- BaTa2O6 (space group C2/m), W substituting for Ta, 1 in 12: rev-vdW-DF2 net spin moment of the cell 1 μB, largest spin moment on one atom 0.748 μB
- cubic CaSiO3 perovskite (space group Pm-3m), Y substituting for Ca, 12.5% Y: DD-RSH-CAM (remark: doubtful) net spin moment of the cell 0.250 μB, largest spin moment on one atom 0.019 μB
- MnTeMoO<sub>6</sub>, neutral missing oxygen atom (site 3 of 3) in a sheet, 36-atom cell: PBEsol net spin moment of the cell 20 μB, largest spin moment on one atom 4.188 μB
- trigonal CsScMnBr<sub>6</sub> (space group P312), chlorine substitutional on bromine, 5.56% Cl: PBEsol+U net spin moment of the cell 15 μB, largest spin moment on one atom 4.608 μB
- cubic Fr<sub>2</sub>LaAgBr<sub>6</sub> (space group Fm-3m), sulfur substitutional on bromine, 1 in 18: r²SCAN+D3(BJ)-ATM net spin moment of the cell 1 μB, largest spin moment on one atom 0.309 μB
- NaLa2RuO6 (space group P21/c), Ca substituting for Na, 1 in 4: r²SCAN+D3(BJ)-ATM (remark: not the ground state) net spin moment of the cell 11 μB, largest spin moment on one atom 1.717 μB
- monoclinic MgCrO<sub>4</sub> (space group C2/m), phosphorus substitutional on oxygen (site 3 of 5), 1 in 32: r²SCAN net spin moment of the cell 3 μB, largest spin moment on one atom 0.816 μB
- NiAs-type MgTe, tantalum substitutional on magnesium, 1 in 36: r²SCAN+D3(BJ)-ATM net spin moment of the cell 3 μB, largest spin moment on one atom 1.947 μB